Calculated properties

When rhombohedral Ga3Pt3Mg (R-3, #148) is calculated with r2SCAN meta-GGA, the formation energy per atom is -0.7 eV atom⁻¹.
We ran r2SCAN meta-GGA on Cr2Co3Ir3 (Amm2) and found that its formation energy per atom is -0.1 eV atom⁻¹.
We ran r2SCAN+rVV10 on monoclinic Nd3S2Cl5 (P2_1/c, #14) and found that its formation energy per atom is -2.6 eV atom⁻¹.
When triclinic NpHg2Br4 (P-1, #2) is calculated with r2SCAN+U, the formation energy per atom is -1.2 eV atom⁻¹.